HfTi3Si4 (space group Pmc2_1) was studied in DFT-HSE06 (remark: doubtful: it includes the strain energy of another functional's geometry), where its formation energy equals -0.82 eV/atom.
V4W3 (space group I4/mmm) was studied in r2SCAN+SOC, where its density of states N(E) averaged over approximately EF ± 0.2 eV equals 0.998 states/eV per atom.
A Ge dopant on a C site in WMo2C3 (space group P-62m) (on 1 of 18 sublattice sites) was studied in HISS, where its density of states N(E) averaged over approximately EF ± 0.4 eV equals 0.145 states/eV per atom.
Within DFT-r2SCAN, Ti2Pd5 (space group C2/c) is found to have a density of states N(E) averaged over approximately EF ± 0.4 eV of 0.670 states/eV per atom.
Within DFT-HSE06, BaSr2FeO5 (space group Immm) is found to have a density of states N(E) averaged over approximately EF ± 0.2 eV of 0.241 states/eV per atom, a spin polarisation of the electronic states near the Fermi level of 100 % and a max. atomic spin moment ms of 3.675 Bohr magnetons.
ThCd2 (space group P6/mmm) was studied in HISS, where its calculated bandgap equals 0.00 eV.
TaMo2S3Se3 (space group Cm) was studied in rev-vdW-DF2, where its density of states N(E) averaged over approximately EF ± 0.4 eV equals 0.377 states/eV per atom.
Within DFT-r2SCAN, a neutral vacant O site (next to 2 Ga and 1 W) in Ga2MnWO8 (space group Cmmm) (24 atoms per supercell) is found to have an average outward breathing displacement of the defect's nearest neighbours of 0.222 Å and a greatest distance moved by any host atom of 0.355 Å.
Within DFT-r2SCAN, Mg2ZnHgF4 (space group P2/m) (remark: doubtful) is found to have a mean interatomic distance between mercury and its 12 nearest neighbouring atoms of 3.337 Å and a mean interatomic distance between zinc and its 12 nearest neighbouring atoms of 3.336 Å.
A La dopant on a Ba site in Ba4BiSe2 (space group I4_1/amd) (on 1 of 16 sublattice sites) was studied in DFT-r2SCAN, where its lattice parameter along the a axis equals 10.63 Å, its c-axis length equals 10.39 Å, its average distance from the impurity site to the 6 nearest atoms equals 3.356 Å and its change in cell volume per atom equals -1.669 %.
Within DFT-r2SCAN, Hf4AuC2P (space group P-6m2) is found to have a lattice parameter along the a axis of 3.363 Å, a c-axis length of 12.89 Å, a D_calc of 12.71 g/cc, a mean nearest-neighbor separation of 2.428 Å and a closest atom–atom distance of 2.317 Å.
Within DFT-HSE06, Sc3AgIn2 (space group P-3m1) (remark: doubtful: it includes the strain energy of another functional's geometry) is found to have a formation energy of -0.45 eV/atom.
Within PET-MAD-S 1.6 (machine-learned potential), Ti3TaRu4 (space group P4/mmm) is found to have a frequency of the lowest Γ-point optical mode (negative values denote imaginary frequencies) of 68.11 cm⁻¹.
Neutral Ag on the La site in SrLaAgSe3 (space group C2/m) (36-atom supercell, referenced to the pure elements) was studied in vdW-DF-C09 (remark: doubtful: it includes the strain energy of another functional's geometry), where its defect formation enthalpy ΔHf equals 6.35 eV.
Within mTASK, Si substituting for P in In3P2O8 (space group I-43d) (1 in 8) is found to have a total spin moment ms of the cell of 1 Bohr magnetons and a max. atomic spin moment ms of 0.065 Bohr magnetons.
RaF2 (space group Fm-3m) was studied in DFT-r2SCAN, where its Hill shear modulus equals 22.15 GPa, its Hill Young's modulus EH equals 58.65 GPa, its C11 equals 82.43 GPa, its C12 equals 41.92 GPa, its C44 equals 23.52 GPa and its Poisson's ratio (Hill) equals 0.324.